Within r²SCAN, monoclinic Au6PdCr2 (#12) is found to have a D(E_F) of 0.31 per eV per atom.
Within r²SCAN, orthorhombic Mo6Nb5Ti (#71) is found to have a D(E_F) of 0.75 per eV per atom.